{"formula": "CuNiO(SO4)", "sg": "C2/m", "xc": "r2SCAN+U", "current spin polarization P (maximized over direction) [%]": 0.0, "maximum altermagnetic spin splitting [eV]": 0.00, "average AM spin splitting [eV]": 0.000, "energy by which the lowest altermagnetic ordering is favored over its best non-AM competitor [meV per magnetic atom]": -6.4}
{"formula": "Ni2NbO3F3", "sg": "Pmn2_1", "xc": "r2SCAN+U", "current spin polarization P (maximized over direction) [%]": 0.0, "maximum altermagnetic spin splitting [eV]": 0.00, "average AM spin splitting [eV]": 0.000, "energy by which the lowest altermagnetic ordering is favored over its best non-AM competitor [meV per magnetic atom]": -0.4}
{"formula": "Li2ReO4", "sg": "I4_1md", "xc": "r2SCAN meta-GGA", "current spin polarization P (maximized over direction) [%]": 0.0, "maximum altermagnetic spin splitting [eV]": 0.00, "average AM spin splitting [eV]": 0.000, "energy by which the lowest altermagnetic ordering is favored over its best non-AM competitor [meV per magnetic atom]": -34.5}
{"formula": "LiNiPdF6", "sg": "P42nm", "xc": "r2SCAN meta-GGA", "current spin polarization P (maximized over direction) [%]": 0.0, "maximum altermagnetic spin splitting [eV]": 0.00, "average AM spin splitting [eV]": 0.000, "energy by which the lowest altermagnetic ordering is favored over its best non-AM competitor [meV per magnetic atom]": -2.7}
{"formula": "NaIrO3", "sg": "Cmcm", "xc": "r2SCAN meta-GGA", "current spin polarization P (maximized over direction) [%]": 0.0, "maximum altermagnetic spin splitting [eV]": 0.00, "average AM spin splitting [eV]": 0.000}
{"formula": "FeReO4", "sg": "I4_1md", "xc": "r2SCAN+U", "current spin polarization P (maximized over direction) [%]": 0.0, "maximum altermagnetic spin splitting [eV]": 0.00, "average AM spin splitting [eV]": 0.000, "energy by which the lowest altermagnetic ordering is favored over its best non-AM competitor [meV per magnetic atom]": -42.0}
{"formula": "K2TaCl6", "sg": "P21/c", "xc": "r2SCAN+rVV10", "current spin polarization P (maximized over direction) [%]": 0.0, "maximum altermagnetic spin splitting [eV]": 0.00, "average AM spin splitting [eV]": 0.000, "energy by which the lowest altermagnetic ordering is favored over its best non-AM competitor [meV per magnetic atom]": -3.7}
{"formula": "CoTeO4", "sg": "P2_1/c", "xc": "r2SCAN+rVV10", "current spin polarization P (maximized over direction) [%]": 0.0, "maximum altermagnetic spin splitting [eV]": 0.00, "average AM spin splitting [eV]": 0.000, "energy by which the lowest altermagnetic ordering is favored over its best non-AM competitor [meV per magnetic atom]": -9.5}
{"formula": "K2MnCl6", "sg": "Fm-3m", "xc": "r2SCAN+U", "current spin polarization P (maximized over direction) [%]": 0.0, "maximum altermagnetic spin splitting [eV]": 0.00, "average AM spin splitting [eV]": 0.000}
{"formula": "Na3VCl6", "sg": "P2_1/c", "xc": "r2SCAN meta-GGA", "current spin polarization P (maximized over direction) [%]": 0.0, "maximum altermagnetic spin splitting [eV]": 0.00, "average AM spin splitting [eV]": 0.000, "energy by which the lowest altermagnetic ordering is favored over its best non-AM competitor [meV per magnetic atom]": -37.9}
{"formula": "AgHgCl4", "sg": "P2_1/c", "xc": "r2SCAN+rVV10", "current spin polarization P (maximized over direction) [%]": 0.0, "maximum altermagnetic spin splitting [eV]": 0.00, "average AM spin splitting [eV]": 0.000, "energy by which the lowest altermagnetic ordering is favored over its best non-AM competitor [meV per magnetic atom]": -2.4}
{"formula": "Sr2CuFeO3S", "sg": "P4/nmm", "xc": "r2SCAN meta-GGA", "current spin polarization P (maximized over direction) [%]": 0.0, "maximum altermagnetic spin splitting [eV]": 0.00, "average AM spin splitting [eV]": 0.000}